Simulation summary

* hcp Ru (10-13)[1-210] symmetric tilt grain boundary containing O, one solute per 0.67 nm² of boundary area: PBEsol (remark: the same calculation in r2SCAN missed its lab check) energy change on moving the solute from an interstitial site in bulk Ru to the most stable segregation site -1.16 eV